Computed values

formula	space group	functional	electrons per atom (filled shells, Sc 3d)	band centre from the Fermi level (filled shells, Sc 3d) [eV]	electrons per atom (filled shells, Ti 3d)	band centre from the Fermi level (filled shells, Ti 3d) [eV]	electrons per atom (filled shells, Ag 4d)	band centre from the Fermi level (filled shells, Ag 4d) [eV]
Sc5TiAg4	P4/mmm, no. 123	r²SCAN	1.9	-1.49	2.9	-0.81	9.7	-5.35